Within r²SCAN+rVV10, wurtzite GaN with In on 8.33% of the cation sites ((0001) film at -1% biaxial strain, one quasi-random Ga44In4N48 cell, single domain) (remark: this method missed its lab check) is found to have an effective piezoelectric coefficient d33,f of a clamped film along the film normal of 1.82 pm/V.